Sc2InS in R3m, (11-20) surface, 8.8 Å film / rev-vdW-DF2 / density of states within about 0.2 eV of the Fermi level: 0.801 states/eV per atom
Rb$_{2}$PdH$_{4}$ in No. 139, (100) face, slab thickness = 9.0 Å / AM05 (remark: doubtful: it includes the strain energy of another functional's geometry) / surface energy: 0.23 J/m2
Mg$_{2}$BiAsO$_{6}$ in No. 63, substitutional P impurity at the O site (3-fold site), dopant: P, 4.17% / DFT-PBEsol / net spin moment of the cell: 1 μB / largest spin moment on one atom: 0.343 μB
scheelite-type RbO$_{4}$I / DFT-PBEsol (remark: doubtful: two programs disagree under PBEsol) / formation energy: -0.62 eV/atom
Cd4ZnSeTe4 in I-4m2, Ga substituting for Cd (next to 4 Te), 1 in 20 / DFT-r2SCAN (remark: doubtful) / substitution energy: 1.16 eV
Ta$_{8}$Rh, film with its surfaces parallel to the (110) planes, approximately 14 Å thick, with Mo on the outermost Ta sites / DFT-PBEsol / density of states within about 0.2 eV of the Fermi level: 1.083 states/eV per atom
Au$_{4}$Cu in No. 139, (101) face, slab thickness = 11.3 Å / r2SCAN+SOC (remark: doubtful: it includes the strain energy of another functional's geometry) / surface energy: 1.22 J/m2; vs experiment: Cu0.2Au0.8 (alloy): mean surface energy 1.14 J/m² (1123 K)
LaCo in No. 194, neutral missing La atom, 32-atom simulation cell / SOGGA (remark: doubtful) / net spin moment of the cell: 7.441 μB